Computed values

Crystal & Symmetry & System & Theory & Remark & Result \\
\hline
SrPdAgGe2 & I-4m2 & Ga substituting for Ge, 1 in 10 & PET-OMAD-S (machine-learned potential) & - & substitution energy 0.1 eV \\
NiPt & C2/m & neutral missing Ni atom (next to 4 Ni and 8 Pt), 32 atoms/cell & r2SCAN+rVV10 & - & density of states within about 0.4 eV of the Fermi level 1.047 states/eV per atom; spin polarisation near the Fermi level -48.58 %; net spin moment of the cell 18.15 μB; largest spin moment on one atom 1.058 μB \\
orthorhombic ZnGeN$_{2}$ & Pna2$_{1}$ & Au incorporated on the Zn sublattice, 1 in every 8 substituted & BLYP & doubtful: it includes the strain energy of another functional's geometry & substitution energy 4.4 eV \\
PbSe$_{2}$ & Pa$\bar{3}$ & - & HSE12 & - & calculated band gap 1.1 eV \\
WC-type ZrTe & - & - & SOGGA11 & - & density of states within about 0.4 eV of the Fermi level 0.316 states/eV per atom \\
KMnSbCl$_{6}$ & P312 & neutral Cu interstitial, 27 atoms/cell & r2SCAN meta-GGA & - & net spin moment of the cell 16 μB; largest spin moment on one atom 4.522 μB \\
211 MAX phase V$_{2}$AlC & - & Cl incorporated on the C sublattice, 1 in every 8 substituted & DFT-LDA & doubtful: it includes the strain energy of another functional's geometry & substitution energy 2.7 eV \\
CaPtAl & P$\bar{6}$2m & (10$\bar{1}$0) facet, 5.9 Å slab & PET-OMat-S (machine-learned potential) & - & surface energy 0.9 J/m² \\
SnGe2SeTe2 & Cm & - & DFT (PBEsol) & - & volume 26 Å³ per atom \\
Sb6S4Te5 & Cm & sheet, 2 layers & r2SCAN+D3(BJ) & - & cleavage energy 0.3 J/m² \\
Ag$_{2}$CuAl & P4mm & (110) facet, 8.5 Å slab & r2SCAN meta-GGA & - & work function 4.4 eV \\
FeCo$_{7}$Pd$_{4}$ & P3m1 & Zn incorporated on the Co sublattice (site 1 of 7), doped with 3.57% zinc & r2SCAN meta-GGA & - & density of states within about 0.4 eV of the Fermi level 0.750 states/eV per atom; spin polarisation near the Fermi level -59.99 %; net spin moment of the cell 66.18 μB; largest spin moment on one atom 2.902 μB \\
Mo3ReS4Se4 & Pmm2 & neutral Se vacancy (next to 3 Mo), 24-atom cell, from the pure elements & r2SCAN+rVV10 & - & defect formation energy 3.0 eV \\
Ti$_{3}$Nb & Amm2 & (010) facet, 6.3 Å slab & DFT (PBEsol) & - & surface energy 2.1 J/m² \\
Sc$_{6}$GeTe$_{5}$ & C2/m & - & r2SCAN meta-GGA & - & mean distance from Te to its 6 nearest neighbours 2.984 Å \\
InAl5PAs5 & P3m1 & Sn substituting for In, 1 in 4 & HSE06 hybrid DFT & doubtful & calculated widest gap near the Fermi level 0.965 eV; net spin moment of the cell 0.500 μB; largest spin moment on one atom 0.090 μB \\